Computed values

* Ti6C4P [Cmcm]: DFT-r2SCAN states at the Fermi level per eV per atom of its element (Ti 3d) 0.34, states at the Fermi level per eV per atom of its element (C 2p) 0.035, states at the Fermi level per eV per atom of its element (P 3p) 0.024
* Ir₂AgB₂ [I4/mmm]: DFT-r2SCAN states at the Fermi level per eV per atom of its element (Ir 5d) 0.31, states at the Fermi level per eV per atom of its element (Ag 4d) 0.072, states at the Fermi level per eV per atom of its element (B 2p) 0.13
* Ca₂Ir₃Ga₉ [C2/c]: DFT-r2SCAN states at the Fermi level per eV per atom of its element (Ca 3d) 0.37, states at the Fermi level per eV per atom of its element (Ir 5d) 0.38, states at the Fermi level per eV per atom of its element (Ga 4s) 0.036, states at the Fermi level per eV per atom of its element (Ga 4p) 0.25
* Y₄PtIn [F4̄3m]: DFT-r2SCAN states at the Fermi level per eV per atom of its element (Y 4d) 0.93, states at the Fermi level per eV per atom of its element (Pt 5d) 0.13, states at the Fermi level per eV per atom of its element (In 5s) 0.022, states at the Fermi level per eV per atom of its element (In 5p) 0.43
* La₂MnPt₃Si₄ [P4̄m2]: DFT-r2SCAN states at the Fermi level per eV per atom of its element (La 5d) 0.46, states at the Fermi level per eV per atom of its element (La 4f) 0.085, states at the Fermi level per eV per atom of its element (Mn 3d) 0.51, states at the Fermi level per eV per atom of its element (Pt 5d) 0.20, states at the Fermi level per eV per atom of its element (Si 3p) 0.29
* Ca₃Cu₂Sb₃ [Cmcm]: DFT-r2SCAN states at the Fermi level per eV per atom of its element (Ca 3d) 0.17, states at the Fermi level per eV per atom of its element (Cu 3d) 0.11, states at the Fermi level per eV per atom of its element (Sb 5s) 0.020, states at the Fermi level per eV per atom of its element (Sb 5p) 0.40
* Sc₂Ir₂O₇ [Fd3̄m]: DFT-r2SCAN states at the Fermi level per eV per atom of its element (Sc 3d) 0.057, states at the Fermi level per eV per atom of its element (Ir 5d) 0.86, states at the Fermi level per eV per atom of its element (O 2p) 0.098
* LaRuGa [Pnma]: DFT-r2SCAN states at the Fermi level per eV per atom of its element (La 5d) 0.63, states at the Fermi level per eV per atom of its element (La 4f) 0.083, states at the Fermi level per eV per atom of its element (Ru 4d) 0.67, states at the Fermi level per eV per atom of its element (Ga 4s) 0.055, states at the Fermi level per eV per atom of its element (Ga 4p) 0.36
* Pd₇AgGe₂ [I4/mmm]: DFT-r2SCAN states at the Fermi level per eV per atom of its element (Pd 4d) 0.21, states at the Fermi level per eV per atom of its element (Ag 4d) 0.11, states at the Fermi level per eV per atom of its element (Ge 4s) 0.071, states at the Fermi level per eV per atom of its element (Ge 4p) 0.35
* Mn₂VSe₃ [P2₁/m]: r2SCAN+rVV10 states at the Fermi level per eV per atom of its element (Mn 3d) 0.21, states at the Fermi level per eV per atom of its element (V 3d) 0.69, states at the Fermi level per eV per atom of its element (Se 4p) 0.11
* RhGaAl2 [Cmcm]: DFT-r2SCAN states at the Fermi level per eV per atom of its element (Rh 4d) 0.33, states at the Fermi level per eV per atom of its element (Ga 4s) 0.10, states at the Fermi level per eV per atom of its element (Ga 4p) 0.15, states at the Fermi level per eV per atom of its element (Al 3p) 0.20
* CsPbFe₂Cl₈ [P1̄]: r2SCAN+U+rVV10 states at the Fermi level per eV per atom of its element (Pb 6s) 0.025, states at the Fermi level per eV per atom of its element (Pb 6p) 0.070, states at the Fermi level per eV per atom of its element (Fe 3d) 3.02, states at the Fermi level per eV per atom of its element (Cl 3p) 0.17
* MnIr₃ [C2/m]: DFT-r2SCAN states at the Fermi level per eV per atom of its element (Mn 3d) 0.46, states at the Fermi level per eV per atom of its element (Ir 5d) 0.69
* TiFe3Rh4 [P4/mmm]: DFT-r2SCAN states at the Fermi level per eV per atom of its element (Ti 3d) 0.84, states at the Fermi level per eV per atom of its element (Fe 3d) 1.50, states at the Fermi level per eV per atom of its element (Rh 4d) 0.44
* Al11S16 [P-4m2]: DFT-r2SCAN states at the Fermi level per eV per atom of its element (Al 3p) 0.083, states at the Fermi level per eV per atom of its element (S 3p) 0.028
* TiCoC [P6̄2m]: DFT-r2SCAN states at the Fermi level per eV per atom of its element (Ti 3d) 0.40, states at the Fermi level per eV per atom of its element (Co 3d) 0.35, states at the Fermi level per eV per atom of its element (C 2p) 0.10
* Zr₃Zn₂Al₃ [Cmcm]: DFT-r2SCAN states at the Fermi level per eV per atom of its element (Zr 4d) 0.78, states at the Fermi level per eV per atom of its element (Zn 3d) 0.017, states at the Fermi level per eV per atom of its element (Al 3p) 0.14
* Ti2Nb [Pmmn]: DFT-r2SCAN states at the Fermi level per eV per atom of its element (Ti 3d) 0.83, states at the Fermi level per eV per atom of its element (Nb 4d) 0.76
* LaAu6In2 [Immm]: DFT-r2SCAN states at the Fermi level per eV per atom of its element (La 5d) 0.59, states at the Fermi level per eV per atom of its element (La 4f) 0.077, states at the Fermi level per eV per atom of its element (Au 5d) 0.060, states at the Fermi level per eV per atom of its element (In 5s) 0.074, states at the Fermi level per eV per atom of its element (In 5p) 0.44
* La2Pt4Zn3Ga [P-4m2]: DFT-r2SCAN states at the Fermi level per eV per atom of its element (La 5d) 0.80, states at the Fermi level per eV per atom of its element (La 4f) 0.10, states at the Fermi level per eV per atom of its element (Pt 5d) 0.19, states at the Fermi level per eV per atom of its element (Zn 3d) 0.011, states at the Fermi level per eV per atom of its element (Ga 4s) 0.069, states at the Fermi level per eV per atom of its element (Ga 4p) 0.69
* PdGeTe [Pca2₁]: DFT-r2SCAN states at the Fermi level per eV per atom of its element (Pd 4d) 0.060, states at the Fermi level per eV per atom of its element (Ge 4s) 0.021, states at the Fermi level per eV per atom of its element (Ge 4p) 0.11, states at the Fermi level per eV per atom of its element (Te 5s) 0.007, states at the Fermi level per eV per atom of its element (Te 5p) 0.21
* WFe₄Zn [F4̄3m]: DFT-r2SCAN states at the Fermi level per eV per atom of its element (W 5d) 0.60, states at the Fermi level per eV per atom of its element (Fe 3d) 0.55, states at the Fermi level per eV per atom of its element (Zn 3d) 0.014
* VNiPd₆ [P4/mmm]: DFT-r2SCAN states at the Fermi level per eV per atom of its element (V 3d) 1.00, states at the Fermi level per eV per atom of its element (Ni 3d) 1.32, states at the Fermi level per eV per atom of its element (Pd 4d) 0.73
* SrCa₂Rh₃O₈ [R3m]: DFT-r2SCAN states at the Fermi level per eV per atom of its element (Sr 4d) 0.013, states at the Fermi level per eV per atom of its element (Ca 3d) 0.007, states at the Fermi level per eV per atom of its element (Rh 4d) 0.23, states at the Fermi level per eV per atom of its element (O 2p) 0.054
* Sr₃Mg₂In₉ [Immm]: DFT-r2SCAN states at the Fermi level per eV per atom of its element (Sr 4d) 0.46, states at the Fermi level per eV per atom of its element (In 5s) 0.090, states at the Fermi level per eV per atom of its element (In 5p) 0.32
* Sc₃CoSn₃ [C2/m]: DFT-r2SCAN states at the Fermi level per eV per atom of its element (Sc 3d) 0.80, states at the Fermi level per eV per atom of its element (Co 3d) 0.89, states at the Fermi level per eV per atom of its element (Sn 5s) 0.016, states at the Fermi level per eV per atom of its element (Sn 5p) 0.26
* CaNi3Ga2 [P6/mmm]: DFT-r2SCAN states at the Fermi level per eV per atom of its element (Ca 3d) 0.12, states at the Fermi level per eV per atom of its element (Ni 3d) 0.27, states at the Fermi level per eV per atom of its element (Ga 4s) 0.031, states at the Fermi level per eV per atom of its element (Ga 4p) 0.26
* Sc10Si3Sb3 [P-62m]: DFT-r2SCAN states at the Fermi level per eV per atom of its element (Sc 3d) 0.95, states at the Fermi level per eV per atom of its element (Si 3p) 0.064, states at the Fermi level per eV per atom of its element (Sb 5s) 0.005, states at the Fermi level per eV per atom of its element (Sb 5p) 0.049
* Ti9In3C2 [P-3m1]: DFT-r2SCAN states at the Fermi level per eV per atom of its element (Ti 3d) 1.00, states at the Fermi level per eV per atom of its element (In 5s) 0.003, states at the Fermi level per eV per atom of its element (In 5p) 0.069, states at the Fermi level per eV per atom of its element (C 2p) 0.036
* Ru₂TaSi [I4/mmm]: DFT-r2SCAN states at the Fermi level per eV per atom of its element (Ru 4d) 0.42, states at the Fermi level per eV per atom of its element (Ta 5d) 0.38, states at the Fermi level per eV per atom of its element (Si 3p) 0.14
* Au₅AlBi [P4/mmm]: DFT-r2SCAN states at the Fermi level per eV per atom of its element (Au 5d) 0.091, states at the Fermi level per eV per atom of its element (Al 3p) 0.39, states at the Fermi level per eV per atom of its element (Bi 6s) 0.019, states at the Fermi level per eV per atom of its element (Bi 6p) 0.60
* La₅Si₂Bi₂ [Cmce]: r2SCAN+rVV10 states at the Fermi level per eV per atom of its element (La 5d) 0.99, states at the Fermi level per eV per atom of its element (La 4f) 0.073, states at the Fermi level per eV per atom of its element (Si 3p) 0.15, states at the Fermi level per eV per atom of its element (Bi 6s) 0.009, states at the Fermi level per eV per atom of its element (Bi 6p) 0.11